First-principles data

Calculations on Co5IrCu2Al6 intermetallic (No. 6) with HSE06 (remark: doubtful: it includes the strain energy of another functional's geometry) yield an excess enthalpy over a mechanical mixture of R3m Co3CuAl3 and R3m Ir3CuAl3 of -45.15 meV/atom.
With r2SCAN, we obtain for CoIr5Cu2Al6 (Pm) (remark: doubtful) an excess enthalpy over a mechanical mixture of R3m Co3CuAl3 and R3m Ir3CuAl3 of -2.996 meV/atom.